DFT results

PBEsol run on Bi4ClO4P (C2/m), (010) face, 5.7-Å-thick slab (remark: doubtful) finished: work function = 3.7 eV
r2SCAN run on GaNi2Zn (P4/mmm), (110) face, 8.1-Å-thick slab finished: work function = 4.8 eV
PBEsol run on CNNb4 (P21/m), (010) face, 4.7-Å-thick slab finished: work function = 3.5 eV
PBEsol run on InGaSe2, Cd substituting for In in a sheet, 11.1% Cd (remark: doubtful) finished: work function = 5.8 eV
PBEsol run on B20 AlPt, (001) face, 9.8-Å-thick slab finished: work function = 4.6 eV
PBEsol run on orthorhombic ditungsten carbide, (001) face, 5.2-Å-thick slab finished: work function = 4.1 eV [measured: W2C (phase not stated): work function = 4.58 eV (thermionic emission)]
PBEsol run on ordered Zr0.5Ti0.5SeTe, freestanding sheet (remark: doubtful) finished: work function = 5.1 eV
PBE run on VFeSb (F-43m), (110) surface, 8.1 Å film (remark: doubtful) finished: work function = 4.2 eV